Q: What does transition-state theory on r²SCAN+rVV10 (no better than guessing on published processes) give for the initial uptake of MoO2Cl2 after the inhibitor benzotriazole (100 Pa; a layer with a one-molecule gap in each cell wherever it stays) on pair of bare Mo(110) and, as its reference, amorphous SiO$_2$ with 4.1 OH/nm² (precursor at 10 Pa) (remark: this method missed its lab check on sticking probabilities; first steps on ideal surfaces, not a film's selectivity; one patch of a glass that a learned potential made; the slab has a lower form; this approach missed its lab check on selectivity; uptake on Mo(110) may be too high; uptake on SiO2 may be too low)?
A: The log10 of the uptake rate on Mo(110) over that on SiO2 (250 °C) is 6.5 and the log10 of the uptake rate on Mo(110) over that on SiO2 (400 °C) is 6.0.